cesium lithium mercury selenide (CsLiHgSe₂) (space group I4̄m2) by r2SCAN+rVV10 => electron density of states mass 0.19 m_e, effective density of conduction states at 300 K 2.1e+18 per cm³, distance to the next conduction band 2.17 eV, hole mass 0.96 m_e, hole density of states mass 1.1 m_e, effective density of valence states at 300 K 2.8e+19 per cm³
francium vanadium sulfide (Fr₄VS₄) (space group P4₂/nmc) by r2SCAN+rVV10 => electron density of states mass 2.8 m_e, effective density of conduction states at 300 K 1.1e+20 per cm³, distance to the next conduction band of its spin 0.00 eV, distance to the conduction bottom of the other spin 0.75 eV, hole mass 3.9 m_e, hole density of states mass 2.3 m_e
La₃CoSiS₇ (space group P6₃) by r²SCAN => electron density of states mass 1.5 m_e, effective density of conduction states at 300 K 4.8e+19 per cm³, distance to the next conduction band of its spin 0.50 eV, hole mass 4.3 m_e, hole density of states mass 7.6 m_e, effective density of valence states at 300 K 5.3e+20 per cm³
CuPdP₂O₇ (space group C2/c) by r²SCAN => electron density of states mass 1.9 m_e, effective density of conduction states at 300 K 6.8e+19 per cm³, distance to the next conduction band of its spin 0.00 eV, distance to the conduction bottom of the other spin 0.80 eV, hole mass 5.1 m_e, hole density of states mass 4.0 m_e
strontium zinc tin sulfide (Sr₂ZnSnS₅) (space group Cmc2₁) by r²SCAN => electron density of states mass 0.30 m_e, effective density of conduction states at 300 K 4.1e+18 per cm³, distance to the next conduction band 0.51 eV, hole mass 0.84 m_e, hole density of states mass 0.94 m_e, effective density of valence states at 300 K 2.3e+19 per cm³
Li2C2O4 (space group P21/c) by r²SCAN => electron density of states mass 7.3 m_e, effective density of conduction states at 300 K 5e+20 per cm³, distance to the next conduction band 0.00 eV, hole mass 4.1 m_e, hole density of states mass 17 m_e, effective density of valence states at 300 K 1.7e+21 per cm³
(H3O)(HF)3F (space group P-1) by r2SCAN+rVV10 => electron density of states mass 0.58 m_e, effective density of conduction states at 300 K 1.1e+19 per cm³, distance to the next conduction band 3.99 eV, hole mass 9.4 m_e, hole density of states mass 13 m_e, effective density of valence states at 300 K 1.2e+21 per cm³
C15H15NO3 (space group P21) by r2SCAN+rVV10 => electron density of states mass 14 m_e, effective density of conduction states at 300 K 1.3e+21 per cm³, distance to the next conduction band 0.00 eV, hole mass 17 m_e, hole density of states mass 11 m_e, effective density of valence states at 300 K 9.8e+20 per cm³
praseodymium molybdenum oxide (Pr₆MoO₁₂) (space group R3̄) by r²SCAN => electron density of states mass 13 m_e, effective density of conduction states at 300 K 1.2e+21 per cm³, distance to the next conduction band 0.03 eV, hole mass 3.7 m_e, hole density of states mass 11 m_e, effective density of valence states at 300 K 9.1e+20 per cm³
potassium sodium mercury antimonide (K₂Na₂HgSb₂) (space group R3̄m) by r2SCAN+rVV10 => electron density of states mass 0.38 m_e, effective density of conduction states at 300 K 5.8e+18 per cm³, distance to the next conduction band 1.11 eV, hole mass 2.8 m_e, hole density of states mass 4.3 m_e, effective density of valence states at 300 K 2.3e+20 per cm³
C₁₂H₁₆O₂ (space group P2₁/c) by r2SCAN+rVV10 => electron density of states mass 5.3 m_e, effective density of conduction states at 300 K 3e+20 per cm³, distance to the next conduction band 0.00 eV, hole mass 7.0 m_e, hole density of states mass 9.8 m_e, effective density of valence states at 300 K 7.7e+20 per cm³
BaAg₂GeSe₂S₂ (space group C2) by r2SCAN+rVV10 => electron density of states mass 0.20 m_e, effective density of conduction states at 300 K 2.3e+18 per cm³, distance to the next conduction band 2.04 eV, hole mass 0.50 m_e, hole density of states mass 0.51 m_e, effective density of valence states at 300 K 9.2e+18 per cm³
high-pressure orthorhombic FeP₄ by r²SCAN => electron density of states mass 1.3 m_e, effective density of conduction states at 300 K 3.5e+19 per cm³, distance to the next conduction band 0.00 eV, hole mass 0.96 m_e, hole density of states mass 1.8 m_e, effective density of valence states at 300 K 6.1e+19 per cm³
GeO₂ (space group Cc) by r²SCAN => electron density of states mass 0.48 m_e, effective density of conduction states at 300 K 8.4e+18 per cm³, distance to the next conduction band 1.72 eV, hole mass 5.5 m_e, hole density of states mass 18 m_e, effective density of valence states at 300 K 2e+21 per cm³
aluminum chromium niobium oxide (AlCrNbO₆) (space group P4₂nm) by r2SCAN+U => electron density of states mass 7.2 m_e, effective density of conduction states at 300 K 4.9e+20 per cm³, distance to the next conduction band of its spin 0.00 eV, distance to the conduction bottom of the other spin 1.68 eV, hole mass 2.3 m_e, hole density of states mass 1.9 m_e
C18H12N6NiS4 (space group P-1) by r2SCAN+rVV10 => electron density of states mass 8.3 m_e, effective density of conduction states at 300 K 6e+20 per cm³, distance to the next conduction band 0.00 eV, hole mass 27 m_e, hole density of states mass 11 m_e, effective density of valence states at 300 K 8.9e+20 per cm³
strontium bismuth fluoride (Sr₄Bi₃F₁₇) (space group P1) by r²SCAN => electron density of states mass 11 m_e, effective density of conduction states at 300 K 9.6e+20 per cm³, distance to the next conduction band 0.33 eV, hole mass 6.0 m_e, hole density of states mass 6.7 m_e, effective density of valence states at 300 K 4.3e+20 per cm³
rubidium thallium indium chloride (Rb₂TlInCl₄) (space group P2/m) by r2SCAN+rVV10 => electron density of states mass 0.50 m_e, effective density of conduction states at 300 K 8.8e+18 per cm³, distance to the next conduction band 0.58 eV, hole mass 5.1 m_e, hole density of states mass 6.4 m_e, effective density of valence states at 300 K 4.1e+20 per cm³
C₂₄H₂₄FeN₆O₂Se₂ (space group P1̄) by r2SCAN+rVV10 => electron density of states mass 3.9 m_e, effective density of conduction states at 300 K 1.9e+20 per cm³, distance to the next conduction band of its spin 0.05 eV, distance to the conduction bottom of the other spin 0.07 eV, hole mass 19 m_e, hole density of states mass 6.0 m_e
Bi₂TeI (space group R3̄m) by r2SCAN+rVV10 => electron density of states mass 0.11 m_e, effective density of conduction states at 300 K 9.3e+17 per cm³, distance to the next conduction band 0.46 eV, hole mass 0.67 m_e, hole density of states mass 3.0 m_e, effective density of valence states at 300 K 1.3e+20 per cm³
potassium uranium tungsten oxide (K₂U₃WO₁₂) (space group P1̄) by r2SCAN+U => electron density of states mass 32 m_e, effective density of conduction states at 300 K 4.5e+21 per cm³, distance to the next conduction band of its spin 0.13 eV, distance to the conduction bottom of the other spin 0.00 eV, hole density of states mass 25 m_e, effective density of valence states at 300 K 3e+21 per cm³
C₄H₃NO₃ (space group P2₁/c) by r2SCAN+rVV10 => electron density of states mass 3.7 m_e, effective density of conduction states at 300 K 1.8e+20 per cm³, distance to the next conduction band 0.00 eV, hole mass 3.6 m_e, hole density of states mass 3.8 m_e, effective density of valence states at 300 K 1.8e+20 per cm³
cesium magnesium hydride (Cs₃MgH₅) (space group I4/mcm) by r²SCAN => electron density of states mass 1.9 m_e, effective density of conduction states at 300 K 6.5e+19 per cm³, distance to the next conduction band 0.01 eV, hole mass 0.92 m_e, hole density of states mass 0.88 m_e, effective density of valence states at 300 K 2.1e+19 per cm³
thallium samarium dysprosium sulfide (Tl₄Sm₃DyS₈) (space group R3̄m) by r2SCAN+rVV10 => electron density of states mass 1.5 m_e, effective density of conduction states at 300 K 4.7e+19 per cm³, distance to the next conduction band 0.05 eV, hole mass 0.36 m_e, hole density of states mass 0.38 m_e, effective density of valence states at 300 K 5.9e+18 per cm³
rubidium thallium uranium iodide (RbTl₂UI₆) (space group R3) by r2SCAN+U => electron density of states mass 3.5 m_e, effective density of conduction states at 300 K 1.6e+20 per cm³, distance to the next conduction band of its spin 0.00 eV, distance to the conduction bottom of the other spin 0.38 eV, hole density of states mass 9.1 m_e, effective density of valence states at 300 K 6.9e+20 per cm³
MoO3 (space group P63/m) by r²SCAN => electron density of states mass 11 m_e, effective density of conduction states at 300 K 9.7e+20 per cm³, distance to the next conduction band 0.00 eV, hole mass 9.0 m_e, hole density of states mass 9.4 m_e, effective density of valence states at 300 K 7.2e+20 per cm³
C₂₀H₁₄N₄ (space group P1̄) by r2SCAN+rVV10 => electron density of states mass 6.6 m_e, effective density of conduction states at 300 K 4.3e+20 per cm³, distance to the next conduction band 1.30 eV, hole mass 3.7 m_e, hole density of states mass 4.3 m_e, effective density of valence states at 300 K 2.2e+20 per cm³
BiCoO(PO₄) (space group P2₁/c) by r2SCAN+U => electron density of states mass 21 m_e, effective density of conduction states at 300 K 2.4e+21 per cm³, distance to the next conduction band of its spin 0.00 eV, hole mass 13 m_e, hole density of states mass 13 m_e, effective density of valence states at 300 K 1.1e+21 per cm³
C₁₀H₂₃N₂O₂PS₂ (space group P1̄) by r2SCAN+rVV10 => electron density of states mass 6.2 m_e, effective density of conduction states at 300 K 3.9e+20 per cm³, distance to the next conduction band 0.01 eV, hole density of states mass 18 m_e, effective density of valence states at 300 K 1.9e+21 per cm³, distance to the next valence band 0.17 eV
elpasolite Cs2NaYBr6 (space group Fm-3m) by r2SCAN+rVV10 => electron density of states mass 4.2 m_e, effective density of conduction states at 300 K 2.2e+20 per cm³, distance to the next conduction band 0.00 eV, hole mass 1.8 m_e, hole density of states mass 6.9 m_e, effective density of valence states at 300 K 4.6e+20 per cm³
Cs2Cd3Te4 (space group Ibam) by r2SCAN+rVV10 => electron density of states mass 0.21 m_e, effective density of conduction states at 300 K 2.5e+18 per cm³, distance to the next conduction band 0.24 eV, hole mass 0.77 m_e, hole density of states mass 1.1 m_e, effective density of valence states at 300 K 2.8e+19 per cm³
bismuth selenide (Bi₂Se₃) (space group P3̄m1) by r2SCAN+rVV10 => electron density of states mass 0.24 m_e, effective density of conduction states at 300 K 2.9e+18 per cm³, distance to the next conduction band 1.02 eV, hole mass 0.50 m_e, hole density of states mass 0.49 m_e, effective density of valence states at 300 K 8.6e+18 per cm³ [lab value: Bi2Se3 (R-3m): hole mass = 0.12 m_e]